DFT results

| formula | symmetry | theory | result |
|---|---|---|---|
| (NH4)2Cd3(SO4)3(OH)2·2H2O | Cmc21 | r2SCAN+rVV10 | per-atom electron population of the occupied S(3p) states 1.2; sulfur 3p band centre (filled states only, valence band top at zero) -6.06 eV; per-atom electron population of the occupied O(2p) states 5.0; oxygen 2p band centre (filled states only, valence band top at zero) -2.99 eV |
| LaScSi | I4/mmm | DFT (r2SCAN) | per-atom electron population of the occupied Si(3p) states 3.2; occupied Si 3p band center relative to the Fermi level -1.91 eV |